DFT results

Task: estimate the HSE06 (relaxed in HSE06) result for V_O in a-In-Ga-Zn-O (In:Ga:Zn = 3:2:1) (remark: a learned potential made the glass; not checked against measurements).
Answer: standard deviation over samples of the barrier to long-range migration out of the deepest site, charge state +2 0.16 eV